DFT results

| crystal | symmetry | method | remark | calculated density [g/cc] | expt. |
|---|---|---|---|---|---|
| Pd6AuIn2 | C2/m | r²SCAN | elastically unstable | 12.1 | - |
| Cr₃B₇O₁₃F | F-43c | r2SCAN+U | - | 3.46 | - |
| BaMg₄Ga₄ | P4₂/nmc | r²SCAN | - | 4.05 | - |
| BaCa₂La | P4/mmm | r²SCAN | - | 3.16 | - |
| LaRh₂Ga₃ | Cmcm | r²SCAN | - | 8.42 | - |
| Yb₄Rh₇Sb₆ | Im-3m | r²SCAN | - | 10.7 | - |
| La₂Pt₄GaSb₃ | P-4m2 | r²SCAN | - | 11.3 | - |
| Na2USiO6 | I41/acd | r²SCAN | - | 4.87 | density = 4.85 g/cm³ (single crystal) |